DFT results

r2SCAN with spin–orbit coupling run on Cu4TiTe4 (I-42m) (remark: The undoped crystal's own electrons and holes change the coefficient by 10 μV/K or more up to 10¹⁹ per cm³ at 900 K, and the second set's often at heavier doping and lower temperature too. Those values hang on the gap, and on giving electrons and holes the same relaxation time. r2SCAN usually makes a gap too narrow. HSE06 gives these bands a gap of 1.47 eV) finished: undoped conductivity over relaxation time (a, 600 K) = 0.00065 ×10¹⁸ per Ω m s, undoped conductivity over relaxation time (a, 900 K) = 0.030 ×10¹⁸ per Ω m s, undoped conductivity over relaxation time (c, 600 K) = 0.00065 ×10¹⁸ per Ω m s, undoped conductivity over relaxation time (c, 900 K) = 0.031 ×10¹⁸ per Ω m s